BaCuSF (barium copper sulfur fluoride) (P4/nmm, tetragonal) by r2SCAN → Fröhlich α (electrons) 1.91, conduction-band polaron binding energy 65 meV, e⁻ polaron eff. mass 0.73 m_0, mean energy of the longitudinal polar phonons 33 meV
Ba4SbAsO (I4mm) by r²SCAN+rVV10 and r²SCAN → Fröhlich α (electrons) 1.23, conduction-band polaron binding energy 26 meV, e⁻ polaron eff. mass 0.33 m_0, hole Fröhlich parameter α_h 1.50, binding energy of the hole polaron 32 meV, polaron effective mass m_p* (holes) 0.52 m_0
RbTlO₂ (R3̄m, rhombohedral) by r2SCAN → Fröhlich α (electrons) 1.27, conduction-band polaron binding energy 65 meV, e⁻ polaron eff. mass 0.39 m_0, mean energy of the longitudinal polar phonons 51 meV
Rb₃Al₂(PO₄)₃ (Cmc2₁, orthorhombic) by r2SCAN → Fröhlich α (electrons) 3.89, conduction-band polaron binding energy 169 meV, e⁻ polaron eff. mass 1.3 m_0, mean energy of the longitudinal polar phonons 41 meV